Calculated properties

We ran rSCAN on rhombohedral BaNiBr$_6$ in R-3m (remark: doubtful: it includes the strain energy of another functional's geometry) and found that its formation energy from the elements is -1.19 eV per atom. When hexagonal In$_2$CoSn in P6$_3$/mmc is calculated with PBEsol, the formation energy from the elements is 0.15 eV per atom. When NbMoS3Se in P3m1 is calculated with SCAN+rVV10, the formation energy from the elements is -1.04 eV per atom. We ran BEEF-vdW on tetragonal Ca$_3$ZnSn$_2$ in P4/mmm and found that its formation energy from the elements is -0.50 eV per atom. We ran LDA on trigonal Ga$_2$AlBSb$_4$ in P3m1 and found that its formation energy from the elements is 0.14 eV per atom. When orthorhombic Ga$_4$AlP$_3$As$_2$ in Imm2 is calculated with r2SCAN+D4 (remark: doubtful: it includes the strain energy of another functional's geometry), the formation energy from the elements is -0.52 eV per atom. When tetragonal SrAu$_2$O$_2$ in I4$_1$/amd is calculated with r2SCAN+D3(BJ)-ATM, the formation energy from the elements is -1.25 eV per atom. When triclinic Au$_2$AsPSe$_8$ in P1 is calculated with PET-MAD-S 1.6+D3(BJ) (machine-learned potential), the formation energy from the elements is -0.02 eV per atom. When Rh2CoAl4 in R-3m is calculated with MACE-MPA-0 (machine-learned potential), the formation energy from the elements is -0.77 eV per atom. When BaCaCu2P2 in P-3m1 is calculated with PET-OMat-S (machine-learned potential), the formation energy from the elements is -0.80 eV per atom. We ran vdW-DF-C09 on tetragonal TiNi$_5$P in P4/mmm and found that its formation energy from the elements is -0.50 eV per atom. When BaSrCa2As2O in I4mm is calculated with PBEsol, the formation energy from the elements is -1.77 eV per atom. We ran r²SCAN on monoclinic InAlB$_2$P$_4$ in Pm and found that its formation energy from the elements is -0.11 eV per atom. When cubic ScAgCuSi in F-43m is calculated with HSE06, the formation energy from the elements is -0.19 eV per atom. When NaCl-type tin antimonide is calculated with TM, the formation energy from the elements is -0.07 eV per atom. We ran HSE06 on monoclinic Cd$_3$HgZn$_2$Te$_3$Se$_3$ in Cm and found that its formation energy from the elements is -0.62 eV per atom. When monoclinic Sr$_2$HfPtO$_6$ in C2/m is calculated with SevenNet-l3i5 (machine-learned potential), the formation energy from the elements is -2.46 eV per atom. When trigonal PbZn$_3$SSe$_3$ in P3m1 is calculated with vdW-DF2 (remark: doubtful: it includes the strain energy of another functional's geometry), the formation energy from the elements is -0.68 eV per atom. When Zr3Nb3N4 in R32 is calculated with SG4, the formation energy from the elements is -1.37 eV per atom. We ran PBEsol on tetragonal MgTiZn in P4/nmm and found that its formation energy from the elements is -0.10 eV per atom. When monoclinic YBiO$_4$ in C2/c is calculated with PBEsol, the formation energy from the elements is -2.09 eV per atom. When TiTe3 in P21/m is calculated with r2SCAN+D3(BJ), the formation energy from the elements is -0.58 eV per atom. We ran WC on cubic LiZrPdAl in F-43m and found that its formation energy from the elements is -0.65 eV per atom. We ran MACE-MPA-0 (machine-learned potential) on Ti2Ru in P-3m1 and found that its formation energy from the elements is -0.48 eV per atom.